r²SCAN run on CoRu2Sc3 in #65 finished: formation energy from the elements = -0.48 eV/atom
r²SCAN run on Ga2AlAsSe3 in Cm, (010) surface finished: γ_surf = 0.50 J/m2